crystal, space group, case, method, remark, result
Mn2Co2Al3, I4/mmm, (107) surface, r2SCAN, -, surface energy σ 1.90 J m⁻²
Sr2PbTe3, Immm, -, r2SCAN+rVV10, -, atomic volume 36.2 Å3/atom
HfTi₂Mn₈Zn, "Cm, no. 8", -, r2SCAN, -, maximum local moment m_max 3.19 Bohr magnetons; μ_0M_s 0.00 T; absolute spin polarisation at the Fermi level 0.00 %
Sr5V6O18, C2/m, -, r2SCAN, the magnetic order is undecided, total magnetic moment per atom 0.00 μB/atom
cadmium tin diarsenide (CdSnAs₂), "Pna2₁, no. 33", (210) facet, r2SCAN+rVV10, -, surface energy σ 0.65 J m⁻²
Ba₂Fe₃O₆(O₂), "C2, no. 5", -, r2SCAN+U, -, enthalpy of formation -1.97 eV atom⁻¹
La₄Co₃GeC₃, "Pm3̄n, no. 223", "double counting: fixed, bands: pbesol, kelvin: 600", "PBEsol+DMFT at 600 K with a fixed double counting, paramagnetic", -, gap in the paramagnetic DMFT spectral function 0.0 eV; effective mass enhancement from dynamical mean-field theory 2.12; Sommerfeld coefficient γ per formula unit from DMFT 84.7 mJ/(mol K²); largest long-lived local moment along one axis in paramagnetic DMFT 0.79 Bohr magnetons; largest instantaneous local magnetic moment along one axis from DMFT 1.59 Bohr magnetons
Pb₃SnTe₄ (001) surface, "P4/mmm, no. 123", -, r2SCAN+rVV10, -, surface energy σ 0.35 J m⁻²
GaHf₂O₄, "P1, no. 1", -, r2SCAN, -, theoretical density 9.17 g cm⁻³; formation energy with respect to competing phases 95 meV/atom; cohesive energy (E_coh) 7.01 eV atom⁻¹; electronic density of states at the Fermi level N(EF) 0.05 per eV per atom
CoS2, Pnnm, "double counting: fixed, bands: r2scan, kelvin: 600", r2SCAN+DMFT at 600 K with a fixed double counting, -, "smaller of the magnetic-ion shares of the valence and conduction band edge states in DMFT, taken as 0 when no gap exists or a wide band sets it 0.00 %"
La₄Fe₆O₁₅, "Cm, no. 8", -, r2SCAN, -, "stabilization energy of the most stable spin configuration found, collinear or not, relative to the trial's own configuration 14.5 meV per magnetic atom; frozen-geometry noncollinear (NCL) energy gain 11.2 meV per magnetic atom; spin-spin angle θij of the nearest noncollinear pair 120 degrees; noncollinear stabilization energy relative to the most stable collinear configuration 14.5 meV per magnetic atom; stabilization energy of the lowest collinear or noncollinear state relative to the ferromagnet 220 meV per magnetic atom"
YCuO₃, "Pnma, no. 62", -, r2SCAN, -, incompressibility 140 GPa
MoCr₂Al₈ (112) surface, "C2/m, no. 12", -, r2SCAN, -, workfunction 4.22 eV
ordered FeGe₀.₅Si₀.₅, "P2₁, no. 4", -, r2SCAN, -, enthalpy of formation -0.05 eV atom⁻¹
Na₂RaSiO₄, "I4̄2m, no. 121", -, r2SCAN, -, incompressibility 77 GPa
Ni₂Pt₃, "P4/m, no. 83", -, r2SCAN, -, theoretical density 17.12 g cm⁻³; formation energy with respect to competing phases 30 meV/atom; cohesive energy (E_coh) 5.37 eV atom⁻¹; electronic density of states at the Fermi level N(EF) 1.15 per eV per atom
FeBSe3, Pmma, no spin, r2SCAN+rVV10, -, theoretical density 6.14 g cm⁻³; cohesive energy (E_coh) 3.88 eV atom⁻¹; electronic density of states at the Fermi level N(EF) 0.631 per eV per atom
Tm₅ZrMnCo₉Si₂, "P3m1, no. 156", -, r2SCAN, -, atomic volume 14.7 Å3/atom
Al₃Sn₂F₁₇, "C2/m, no. 12", -, r2SCAN, -, enthalpy of formation -3.24 eV atom⁻¹
Sc₄Si, "P4̄2₁c, no. 114", -, r2SCAN, -, atomic volume 22.7 Å3/atom
Nb3Mo2C, C2/m, -, r2SCAN, -, enthalpy of formation -0.30 eV atom⁻¹
TiTcO₄, "I4₁md, no. 109", -, r2SCAN, -, theoretical density 5.40 g cm⁻³; cohesive energy (E_coh) 6.20 eV atom⁻¹
RaZrF₆, "Fm3̄m, no. 225", -, r2SCAN, -, enthalpy of formation -4.06 eV atom⁻¹
Li2AlBO4, I-4, -, r2SCAN, -, enthalpy of formation -2.72 eV atom⁻¹
Tl₂RaGeTe₄ (101̄) surface, "P2₁/c, no. 14", -, r2SCAN, -, surface energy σ 0.15 J m⁻²
BaMnIn3, Pm-3m, -, r2SCAN, -, total magnetic moment per atom 0.00 μB/atom
Sc₃Ni₂₀P₆, "Fm3̄m, no. 225", -, isotropic Eliashberg theory in r2SCAN, -, "Tc (iso. Eliashberg, r2SCAN) 0.0 K"
SrTiIrO₆, "P312, no. 149", -, r2SCAN, -, "stabilization energy of the most stable spin configuration found, collinear or not, relative to the trial's own configuration 3.2 meV per magnetic atom; frozen-geometry noncollinear (NCL) energy gain 3.6 meV per magnetic atom; spin-spin angle θij of the nearest noncollinear pair 120 degrees; noncollinear stabilization energy relative to the most stable collinear configuration 3.2 meV per magnetic atom; noncoplanar stabilization energy relative to the most stable coplanar or collinear spin configuration 0.0 meV per magnetic atom; magnetization allowing for noncollinear spins 0.00 T"
Sr₃Au₂O₄, "P1̄, no. 2", -, r2SCAN, -, total magnetic moment per atom 0.00 μB/atom
CrTeI, "Pmmn, no. 59", -, HSE06, -, calculated band gap 0.00 eV
Cu2Mo2Te5, P1, -, r2SCAN+rVV10, -, total magnetic moment per atom 0.00 μB/atom
ordered NiHf₀.₅Zr₀.₅S₃, "Fdd2, no. 43", -, r2SCAN+rVV10, -, enthalpy of formation -1.20 eV atom⁻¹